Computed values

Calculations on monoclinic TlEr3Te2 in C2/m, #12 (temperature: 300) with Boltzmann equation in r²SCAN+rVV10 yield a mean phonon Γ/ω (r2SCAN+vdW, 300 K) of 0.6 %.
With Boltzmann equation in r²SCAN+rVV10, we obtain for Sr3CaO4 in Pm-3m a mean phonon Γ/ω (r2SCAN+vdW, 300 K) of 17.9 %.
Calculations on monoclinic Ag2Te2S in C2/m, #12 with Boltzmann equation in r²SCAN+rVV10 yield a mean phonon Γ/ω (r2SCAN+vdW, 300 K) of 9.6 %.
Calculations on tetragonal Ag3Te2 in P-421m, #113 with Boltzmann equation in r²SCAN+rVV10 yield a mean phonon Γ/ω (r2SCAN+vdW, 300 K) of 8.5 %.
Calculations on HgHfS2 in R-3m with Boltzmann equation in r²SCAN+D4 yield a mean phonon Γ/ω (r2SCAN+vdW, 300 K) of 22.6 %.
With Boltzmann equation in r²SCAN+rVV10, we obtain for monoclinic Sc2GeSe4 in C2/m, #12 a mean phonon Γ/ω (r2SCAN+vdW, 300 K) of 8.1 %.
With Boltzmann equation in r²SCAN+rVV10, we obtain for monoclinic InSbTe3 in P21/m, #11 (temperature: 300) a mean phonon Γ/ω (r2SCAN+vdW, 300 K) of 3.7 % and an off-diagonal fraction κOD/κL at 300 K (BTE, r2SCAN) of 11.64 %.
Calculations on rhombohedral arsenic tritelluride with Boltzmann equation in r²SCAN+rVV10 (remark: relaxed again to a volume 9% larger than its try's) yield a mean phonon Γ/ω (r2SCAN+vdW, 300 K) of 43.3 %.
Calculations on tetragonal Cd2SnGeAs4 in I-4, #82 with Boltzmann equation in r²SCAN+rVV10 yield a mean phonon Γ/ω (r2SCAN+vdW, 300 K) of 1.4 %.
Calculations on rock-salt manganese monoxide with Boltzmann equation in r²SCAN+rVV10 yield a mean phonon Γ/ω (r2SCAN+vdW, 300 K) of 5.8 %.
Calculations on rhombohedral Ag3SnTe3 in R-3, #148 (temperature: 300) with Boltzmann equation in r²SCAN+rVV10 yield a mean phonon Γ/ω (r2SCAN+vdW, 300 K) of 23.5 %.
Calculations on Sb2TeSe2 in R3m with Boltzmann equation in r²SCAN+rVV10 yield a mean phonon Γ/ω (r2SCAN+vdW, 300 K) of 8.2 %.